DFT results

When a surface Hf atom (bonded to 5 O, and to N of the adsorbate; 0.8 Å below the adsorbate-free surface's top heavy atom) beside intact adsorbed aniline on bare monoclinic HfO2(001) (coverage 0.95 per nm²) is calculated with r2SCAN ΔSCF on r2SCAN+rVV10 geometries (remark: its lab check passed, but had no case like this; the surface is metastable, as it has a lower form; less sure for a transition metal in a compound), the Hf 4f7/2 binding energy shift relative to the substrate peak is -0.05 eV, the Hf 4f7/2 CLS in the initial-state approximation, relative to the substrate peak is -0.10 eV and the final-state relaxation term in BE(Hf 4f7/2) − BE(substrate Hf 4f7/2) is 0.05 eV.